Simulation summary

Formula  Symmetry  System  Functional  Remark  Result
ZrO2(-111) (monoclinic, clean surface)  -  Cl atom (in Cl4Si2; bonded to Si; Cl-Si 2.03 Å; one of 2 alike) of reacted Si2Cl6 (split into Cl4Si2 (on O and Zr) and 2 × Cl (on Zr)), coverage = 0.75/nm2  r2SCAN+rVV10  other products may be lower  height h above the top non-H atom of the adsorbate-free slab 3.0 Å
F_O in amorphous In-Ga oxide (In:Ga = 2:1)  -  fourfold oxygen site, In–O bonds of 2.08, 2.14, 2.15 and 2.40 Å before substitution, ε_F at the CBM, ½F2 and ½O2 as references  HSE06 (relaxed in HSE06)  a learned potential made the glass; not checked against measurements; one site in one model  charged-state formation energy (q = +1) -1.43 eV; charged-state formation energy (q = -1) 1.45 eV
SiCl2CH3 on the Ru/Si-terminated CsCl-type RuSi(110) surface  -  -  r2SCAN+rVV10//rev-vdW-DF2  the same calculation in rev-vdW-DF2 missed its lab check  E_f (vs. CH4(g), SiH4(g), HCl(g), H2(g)) -3.05 eV
cyclo[C(CH2CH3)CH2CH2CH2CH] adsorbed on Si-terminated CoSi2(111)  -  -  optB88-vdW//rev-vdW-DF2  the same calculation in rev-vdW-DF2 missed its lab check on binding energies  harmonic Gibbs free energy of adsorption at 10 Pa and 200 °C 0.44 eV; harmonic Gibbs free energy of adsorption at 10 Pa and 300 °C 0.69 eV; harmonic Gibbs free energy of adsorption at 10 Pa and 400 °C 0.94 eV
Sb-doped 3C-SiC (F-43m, 7.6×10²⁰ cm⁻³, 1.56% of C sites substituted)  -  periodic neutral impurities, r2SCAN lattice of the undoped host, spin-orbit coupling neglected  LAK on r2SCAN geometries  not checked against measurements; the valence band edge is ill-defined  computed average position of the impurity-derived gap band with respect to the valence band top 0.23 eV; computed in-gap impurity band minimum (energy above the VBM) 0.04 eV; computed in-gap impurity band top (VBM = 0) 0.37 eV; occupied fraction of the impurity-derived gap states 100 %; proportion of the impurity-induced gap states residing on antimony 27 %; total projected weight of the in-gap impurity states on Sb's neighbors 11 %
Pca2₁ HfO2 with 6.25% Pr on cation sites, compensated by vacancies on 1.56% of O sites  -  fully relaxed, one Hf30Pr2O63 special quasirandom structure (SQS), single-domain, x_1 along the long axis and x_3 along P, with P referenced to fluorite  HSE06  not checked against measurements  elastic stiffness C11 341 GPa; elastic stiffness C22 388 GPa; elastic stiffness C33 386 GPa; elastic stiffness C23 125 GPa; elastic stiffness C13 100 GPa; elastic stiffness C12 132 GPa
Mo(110), with half a layer of O in threefold hollows (2×1)  -  Ge atom (bonded to 4 H) of intact adsorbed GeH4, coverage 0.89 per nm²  r2SCAN ΔSCF on r2SCAN+rVV10 geometries  its lab check passed, but had no case like this; a 3p hole stands in for the 3d one; at best metastable, as a reacted form is lower  Ge 3d5/2 core-level binding energy relative to E_F (calibrated against one experimental peak) 30.18 eV
cubic Y2O3  Ia-3  vacancy of O next to a vacancy of O, charge -1, spin 1/2, about C2 symmetry, nucleus: O with 4 Y at 2.24 to 2.29 Å, 4.29 Å from the atom with the most spin, mean of 2 alike  DD-PBE0 on HSE06 geometries  -  isotropic part of the ¹⁷O hyperfine tensor -8.99 MHz; ¹⁷O axial hyperfine parameter b with A∥ = a + 2b -1.65 MHz; electric quadrupole interaction constant eQV_zz/h of O-17 -0.82 MHz; spin density integrated over the atom's Voronoi cell 0.034 electrons